Calculations on Ti$_2$Nb$_2$WRu$_3$ in I4mm with HSE12s yield a theoretical band gap of 0.00 eV.